First-principles data

PET-OMat-S (machine-learned potential) predicts that Ca4Au3Bi [R-3m] has a C44 of 22.20 GPa, an ω_max(Γ) of the simulation cell of 187.6 1/cm, a Poisson's ratio (Hill) of 0.294, a polycrystalline longitudinal sound velocity of 3.006 km/s, an isotropic aggregate V_S of 1.624 km/s and a θ_D^el of 182.1 K.

PBEsol predicts that tetragonal Li2 Rb2 S1 Te1 [P4mm] has a C44 of 10.95 GPa, a Poisson's ratio (Hill) of 0.251, a polycrystalline longitudinal sound velocity of 3.421 km/s, an isotropic aggregate V_S of 1.973 km/s and a θ_D^el of 217.1 K.

MACE-MPA-0 (machine-learned potential) gives rhombohedral O1 Si1 Y1 [R-3m] a C44 of 56.08 GPa, a Poisson's ratio (Hill) of 0.263, a polycrystalline longitudinal sound velocity of 6.403 km/s, an isotropic aggregate V_S of 3.632 km/s and a θ_D^el of 465.1 K.

MACE-MPA-0 (machine-learned potential) gives tetragonal Cr1 Ni5 Zn4 [P4/mmm] a C44 of 110.8 GPa, a Poisson's ratio (Hill) of 0.305, a polycrystalline longitudinal sound velocity of 5.388 km/s, an isotropic aggregate V_S of 2.856 km/s and a θ_D^el of 415.6 K.

MACE-MPA-0 (machine-learned potential) gives Mn4CoPd2Ni [I4/mmm] a C44 of 104.0 GPa, an ω_max(Γ) of the simulation cell of 276.6 1/cm, a Poisson's ratio (Hill) of 0.334, a polycrystalline longitudinal sound velocity of 5.437 km/s, an isotropic aggregate V_S of 2.713 km/s and a θ_D^el of 377.6 K.

PET-MAD-S 1.6 (machine-learned potential) predicts that rhombohedral C4 V3 Zr1 [R-3m] has a C44 of 196.2 GPa, a Poisson's ratio (Hill) of 0.212, a polycrystalline longitudinal sound velocity of 8.725 km/s, an isotropic aggregate V_S of 5.272 km/s and a θ_D^el of 806.5 K.

SevenNet-l3i5 (machine-learned potential) gives trigonal Cu7 Pd1 Pt4 [P-3m1] a C44 of 49.44 GPa and a Poisson's ratio (Hill) of 0.354.

PBEsol predicts that tetragonal Al1 N1 [P4₂/mnm] has a C44 of 100.4 GPa, a Poisson's ratio (Hill) of 0.282, a Vickers hardness (empirical model) of 14.63 GPa, a polycrystalline longitudinal sound velocity of 10.11 km/s, an isotropic aggregate V_S of 5.568 km/s and a θ_D^el of 833.5 K. Experimentally, Al1 N1 (P63mc) has a Poisson's ratio of 0.24 (ceramic), a longitudinal speed of sound of 10800 m/s and a transverse speed of sound of 6280 m/s (ceramic). Experimentally, Al1 N1 (hexagonal, P63mc) has a Knoop hardness of 1230 kgf/mm² (load 1 kgf). Experimentally, Al1 N1 (wurtzite, P63mc) has a Debye temperature of 950 K (0 K, calorimetric).

PET-OMat-S (machine-learned potential) predicts that rhombohedral Ag1 Cu3 Ni1 [R3m] has a C44 of 40.38 GPa, a Poisson's ratio (Hill) of 0.345, a polycrystalline longitudinal sound velocity of 4.676 km/s, an isotropic aggregate V_S of 2.275 km/s and a θ_D^el of 324.8 K.

PET-OMat-S (machine-learned potential) predicts that rhombohedral Ag1 Mn1 Se2 [R3m] (remark: not the ground state) has a C44 of 12.27 GPa, a Poisson's ratio (Hill) of 0.401, a polycrystalline longitudinal sound velocity of 3.496 km/s, an isotropic aggregate V_S of 1.420 km/s and a θ_D^el of 170.6 K.

PET-OMAD-S (machine-learned potential) predicts that tetragonal Ru4 Sc1 Sn6 [I-42m] has a C44 of 65.00 GPa, a Poisson's ratio (Hill) of 0.300, a polycrystalline longitudinal sound velocity of 4.966 km/s, an isotropic aggregate V_S of 2.656 km/s and a θ_D^el of 323.7 K.

MACE-MPA-0 (machine-learned potential) predicts that tetragonal Cu1 Ni1 V2 [P4/mmm] has a C44 of 106.8 GPa, a Poisson's ratio (Hill) of 0.343, a polycrystalline longitudinal sound velocity of 5.529 km/s, an isotropic aggregate V_S of 2.700 km/s and a θ_D^el of 389.3 K.

MACE-MPA-0 (machine-learned potential) gives tetragonal Cu4 Mg1 P2 [P4₂/mnm] a C44 of 35.14 GPa, a Poisson's ratio (Hill) of 0.355, a polycrystalline longitudinal sound velocity of 5.037 km/s, an isotropic aggregate V_S of 2.385 km/s and a θ_D^el of 332.9 K.

SevenNet-0+D3(BJ) (machine-learned potential) gives trigonal Mg2 O4 Si1 [P-3m1] a C44 of 77.24 GPa, a Poisson's ratio (Hill) of 0.251, a polycrystalline longitudinal sound velocity of 7.972 km/s, an isotropic aggregate V_S of 4.596 km/s and a θ_D^el of 694.8 K. In the lab, Mg2 O4 Si1 (forsterite, Pnma) shows a longitudinal speed of sound of 8.57 km/s and a Debye temperature of 759 K. In the lab, Mg2 O4 Si1 (orthorhombic, Pnma) shows a Poisson's ratio of 0.239 (polycrystal, 293 K, isotropic average from single-crystal data). In the lab, Mg2 O4 Si1 (α (olivine), Pnma) shows a transverse speed of sound of 4.99 km/s (polycrystal, 298 K, ultrasonic).

PBEsol gives cubic Co1 Mg1 Rh1 Si1 [F-43m] a C44 of 86.92 GPa, a Poisson's ratio (Hill) of 0.319, a polycrystalline longitudinal sound velocity of 6.366 km/s, an isotropic aggregate V_S of 3.279 km/s and a θ_D^el of 474.4 K.

PET-OMAD-S (machine-learned potential) predicts that tetragonal Mo1 Pt4 W1 [P4/mmm] has a C44 of 111.7 GPa, a Poisson's ratio (Hill) of 0.324, a polycrystalline longitudinal sound velocity of 4.615 km/s, an isotropic aggregate V_S of 2.356 km/s and a θ_D^el of 318.5 K.

PET-OMat-S (machine-learned potential) gives trigonal N1 Ti1 V1 [P3m1] a C44 of 64.82 GPa, a Poisson's ratio (Hill) of 0.304, a polycrystalline longitudinal sound velocity of 7.546 km/s, an isotropic aggregate V_S of 4.002 km/s and a θ_D^el of 589.7 K.

PBEsol predicts that trigonal Cl6 K1 Mg1 Sb1 [P312] has a C44 of 6.75 GPa, a Poisson's ratio (Hill) of 0.323, a polycrystalline longitudinal sound velocity of 3.120 km/s, an isotropic aggregate V_S of 1.596 km/s and a θ_D^el of 172.5 K.

r²SCAN gives hexagonal La2O3 [P-3m1] a C44 of 63.77 GPa, a Poisson's ratio (Hill) of 0.343, a polycrystalline longitudinal sound velocity of 5.215 km/s, an isotropic aggregate V_S of 2.547 km/s and a θ_D^el of 335.1 K. Experiment gives it a Debye temperature of 433 K.

MACE-MPA-0 (machine-learned potential) predicts that tetragonal Hf1 N2 Zn1 [I-42d] has a C44 of 50.89 GPa, a Poisson's ratio (Hill) of 0.340, a polycrystalline longitudinal sound velocity of 4.373 km/s, an isotropic aggregate V_S of 2.151 km/s and a θ_D^el of 300.2 K.

PET-OMat-S (machine-learned potential) predicts that trigonal Ag5 Co4 Cu3 [P3m1] has a C44 of 25.64 GPa and a Poisson's ratio (Hill) of 0.369.

SevenNet-l3i5 (machine-learned potential) predicts that Sc3CuZn3Si2 [P-62m] has a C44 of 53.35 GPa, a Poisson's ratio (Hill) of 0.333, a polycrystalline longitudinal sound velocity of 5.530 km/s, an isotropic aggregate V_S of 2.767 km/s and a θ_D^el of 363.4 K.

r²SCAN predicts that tetragonal Au4 O4 Si1 [P4₂/n] has a C44 of 19.56 GPa, a Poisson's ratio (Hill) of 0.419, a polycrystalline longitudinal sound velocity of 3.184 km/s, an isotropic aggregate V_S of 1.187 km/s and a θ_D^el of 163.2 K.

EAM (force field) predicts that Pt2AuPd5 [I4/mmm] has a C44 of 72.23 GPa, an ω_max(Γ) of the simulation cell of 215.2 1/cm, a Poisson's ratio (Hill) of 0.390, a polycrystalline longitudinal sound velocity of 4.366 km/s, an isotropic aggregate V_S of 1.856 km/s and a θ_D^el of 253.7 K.

MACE-MPA-0 (machine-learned potential) predicts that tetragonal Mg2 Pt3 Ta1 [P4/mmm] has a C44 of 92.11 GPa, a Poisson's ratio (Hill) of 0.295, a polycrystalline longitudinal sound velocity of 4.181 km/s, an isotropic aggregate V_S of 2.255 km/s and a θ_D^el of 297.1 K.

PET-OMat-S (machine-learned potential) predicts that tetragonal Ag1 Mg1 Sc4 [P4/mmm] has a C44 of 41.93 GPa, a Poisson's ratio (Hill) of 0.305, a polycrystalline longitudinal sound velocity of 4.786 km/s, an isotropic aggregate V_S of 2.535 km/s and a θ_D^el of 296.3 K.

SevenNet-l3i5 (machine-learned potential) gives tetragonal N1 Sc2 Sn1 Ti1 [P4/mmm] a C44 of 56.92 GPa and a Poisson's ratio (Hill) of 0.252.

PBEsol predicts that rhombohedral Ga5 N2 P2 Sb1 [R3m] has a C44 of 26.51 GPa, a Poisson's ratio (Hill) of 0.316, a polycrystalline longitudinal sound velocity of 5.024 km/s, an isotropic aggregate V_S of 2.608 km/s and a θ_D^el of 332.4 K.

EAM (force field) predicts that ZrPdAg [P63/mmc] has a C44 of 8.56 GPa, a Poisson's ratio (Hill) of 0.427, a polycrystalline longitudinal sound velocity of 4.373 km/s, an isotropic aggregate V_S of 1.557 km/s and a θ_D^el of 198.4 K.

PET-OMat-S (machine-learned potential) predicts that Mg5Hf3 [P4/mmm] has a C44 of 39.32 GPa, a Poisson's ratio (Hill) of 0.274, a polycrystalline longitudinal sound velocity of 3.854 km/s, an isotropic aggregate V_S of 2.151 km/s and a θ_D^el of 252.7 K.

PBEsol predicts that Ba3Fe2SnO9 [P-3m1] has a C44 of 83.84 GPa, an ω_max(Γ) of the simulation cell of 679.2 1/cm, a highest spin moment of any atom of 3.074 μ_B, a Poisson's ratio (Hill) of 0.253, a polycrystalline longitudinal sound velocity of 6.315 km/s and an isotropic aggregate V_S of 3.630 km/s.

PET-OMat-S (machine-learned potential) predicts that rhombohedral Ag2 Co1 Cu1 [R3m] has a C44 of 28.73 GPa, a Poisson's ratio (Hill) of 0.359, a polycrystalline longitudinal sound velocity of 4.162 km/s, an isotropic aggregate V_S of 1.954 km/s and a θ_D^el of 267.2 K.